DFT results

formula, space group, theory, mean phonon Γ/ω at 300 K (r2SCAN BTE) [%]
K2B2S5, No. 62, Boltzmann equation in r2SCAN, 9.33